r2SCAN meta-GGA gives Nb₄AlN₅ (space group #12) ((100) biaxial strain, ε = -2%) a V/N of 10.2 Å³ per atom.